DFT results

Crystal & Symmetry & System & Theory & Remark & Directionally averaged hole effective mass (harmonic mean) [m0] \\
\hline
K₂SiBr₆ & I4/m & - & LAK & doubtful & 1.320 \\
Rb₃SbO₄ & Imm2 & cell parameters taken from Cs₃SbO₄ & HLE16 & doubtful & 6.707 \\